Simulation summary

Q: What does HSE give for the W interstitial in cristobalite-like germanium diselenide (I-42d)?
A: The distance between W and its nearest neighbor Se in the +3 charge state is 2.56 angstrom, the distance between W and its nearest neighbor Se in the +2 charge state is 2.57 angstrom, the distance between W and its nearest neighbor Se in the +1 charge state is 2.48 angstrom, the distance between W and its nearest neighbor Se in the 0 charge state is 2.48 angstrom, the distance between W and its nearest neighbor Se in the -1 charge state is 2.29 angstrom and the distance between W and its nearest neighbor Se in the -2 charge state is 2.22 angstrom.